- NiMnO3 (C2/m): r2SCAN+U formation enthalpy -1.57 eV atom⁻¹
- Mo3Te3I (2-1-13) (No. 148): DFT-r2SCAN work function 4.85 eV
- TaWCoNiB2 (120) (No. 31), no spin: DFT-r2SCAN surface energy σ 3.21 J m⁻²
- Ca5InGe9O24 (No. 8): DFT-HSE06 calculated Eg 1.63 eV
- RbAgCuTaS4 (No. 40): DFT-HSE06 calculated direct band gap 3.02 eV, calculated Eg (with SOC) 3.00 eV
- Na2CdO2 (No. 15): DFT-r2SCAN net magnetic moment μ 0.00 μB per atom
- Ra2LaSbO6 (No. 225): DFT-r2SCAN modulus of rigidity (G) 63 GPa, E 162 GPa
- yttrium sesquiselenide (Y2Se3) (No. 166): r2SCAN+rVV10 atomic volume 28.4 Å3/atom
- SrBe3O4 (P-62c): derived from a search for surface states (r2SCAN) bulk bandgap retention at the surface with a semilocal functional 77 %
- Pd9Pt2Ge2Te4 (100) (No. 42): DFT-r2SCAN (remark: perhaps lowered by a distortion) surface energy σ 0.62 J m⁻²
- K4W3Mo3O20 (No. 4): r2SCAN+U+rVV10 formation enthalpy -2.15 eV atom⁻¹
- AuAlF8 (P-1): DFT-HSE06 calculated Eg 3.59 eV